Simulation summary

Within HISS, C incorporated on the O sublattice next to Si incorporated on the Hf sublattice (CO–SiHf) in m-hafnia (on O bonded to 4 Hf at 2.20 Å on average, magnetization 1 μB per cell at charge +1 and 0 μB per cell at charge 0) (remark: it has rearranged away from the named sites; one charge is never the lowest (negative U); such values missed their lab check) is found to have a FWHM at 0 K of the luminescence from electron capture by a centre of charge +1 of 0.53 eV. Within DFT (r2SCAN), C on Si's site next to interstitial F in 4H-SiC (space group P63mc) (on the hexagonal site of Si, net spin 0 μB at charge +1 and 1 μB at charge 0) (remark: one charge is never the lowest (negative U); such values missed their lab check) is found to have a FWHM at 0 K of the luminescence from electron capture by a centre of charge +1 of 0.46 eV and a spectral width of the emission at T = 0 K (h⁺ capture, initial q = 0) of 0.45 eV.